CsCl-type YCd by r2SCAN with the coupling to phonons → electronic heat capacity coefficient calculated with r2SCAN, after any correction for spin-orbit interaction 5.13 mJ/(mol K²)
Ba3Si2As4(001) surface (C2/c) by r2SCAN → ionization energy 3.88 eV
MgZn4Te5 (I-4), temperature: 300 by r2SCAN → c-axis κ_lat at 300 K from first-principles Boltzmann transport (r²SCAN) 13.41 W/m-K
La3Cu2Ge4 (C2/m) by r2SCAN, from the optical spectrum → intraband plasma frequency 2.68 eV
barium magnesium tantalate (Ba3MgTa2O9) (P-3m1), gap: HSE06, wavelength: 589, thickness: 500 by r2SCAN with independent particles and HSE06's gap, at 589 nm → real part of the refractive index at 589 nm (provided the direct gap exceeds the photon energy) 2.073, Δn at 589 nm (for hν < direct Eg) 0.019
Ta2Te9 (P-1) by AMSET without the carriers' screening of phonons (r2SCAN's bands fitted to HSE06's, with spin-orbit coupling) → AMSET-calculated electron mobility μe at 300 K 29 cm²/Vs, AMSET power factor at 300 K and optimal electron doping 13.3 μW/(cm K²), AMSET-predicted Seebeck coefficient α at 300 K for 10¹⁹ cm⁻³ electron doping -400 uV/K, peak dimensionless figure of merit for electron carriers at 300 K with an assumed phonon thermal conductivity κph 0.33, electron mobility μe at 300 K along the second-highest-mobility axis (AMSET) 16 cm²/Vs, electron POP scattering rate at 300 K (undoped crystal) 43.2 per ps
PdCu4 (P42/m) by r2SCAN → ρ_calc 9.80 g/cm³, formation energy ΔEcp relative to the most competing phases 14 meV atom⁻¹, cohesion energy 4.00 eV per atom, D(EF) 0.30 per eV per atom
La3BiSe2 (P-3m1) by r2SCAN → E_f -1.92 eV per atom
chalcopyrite zinc silicon arsenide (I-42d) by Boltzmann equation in r2SCAN → relative coherence contribution to the lattice thermal conductivity at 300 K (BTE, r2SCAN) 0.72 %, r2SCAN Boltzmann-transport lattice thermal conductivity anisotropy (highest/lowest direction) at 300 K 1.09, smallest principal value of the lattice thermal conductivity tensor at 300 K from the Boltzmann transport equation with r²SCAN 20.78 W/m-K, mean relative phonon linewidth at 300 K (r2SCAN) 0.5 %, mean phonon thermal conductivity at 300 K calculated with the r2SCAN functional 22.02 W/m-K; vs measured: thermal conductivity 0.14 W/(cm K), or 14 W/(m K) (300 K)
Pt6AuZn5 (Immm) by r2SCAN → ρ_calc 16.12 g/cm³, formation energy ΔEcp relative to the most competing phases 11 meV atom⁻¹, cohesion energy 4.26 eV per atom, D(EF) 0.24 per eV per atom
BaFeTeO6 (C2) by Boltzmann equation in r2SCAN (remark: without scattering by spins) → κL,max/κL,min (r2SCAN, 300 K) 1.6, lowest directional κL at 300 K (r2SCAN) 3.96 W/m-K, κl,avg (300 K, phonon BTE, r2SCAN) 5.36 W/m-K
W3Al2Si4(001) surface (C2) by r2SCAN → E_vac − EF 4.32 eV
Ni4TiGeO8 (F-43m), (110) surface by r2SCAN+U → γ_surf 1.74 J m⁻²
Bi3GaO6 (Cmc21) by r2SCANh, of the electrons alone, at long wavelengths → optical anisotropy Δn 0.088, n 2.269
Ag2In2TeS3 (C2), temperature: 300 by Boltzmann equation in the hybrid HSE06 → average lattice thermal conductivity at 300 K from the Boltzmann transport equation (HSE06) 1.24 W/m-K, lattice thermal conductivity along the least conductive direction at 300 K (BTE, HSE06) 1.08 W/m-K, HSE06 Boltzmann-transport lattice thermal conductivity anisotropy (highest/lowest direction) at 300 K 1.29, HSE06-BTE average phonon linewidth normalized by frequency at 300 K 3.53 %, off-diagonal fraction κOD/κL at 300 K from phonon Boltzmann transport at the HSE06 level 6.99 %
beta-barium orthotitanate by r2SCAN, harmonic → lowest zone-center optical phonon frequency from r2SCAN (imaginary modes shown as negative) 48 cm^-1, max. phonon frequency at q = 0 (r2SCAN, without NAC) 772 cm^-1, lowest r2SCAN vibrational frequency among modes that double the unit cell (negative for an imaginary mode) 30 cm^-1, r2SCAN most negative phonon frequency (0 if no imaginary modes) 0 cm^-1, maximum phonon frequency (r2SCAN) 823 cm^-1, r2SCAN phonon frequency averaged over all modes 286 cm^-1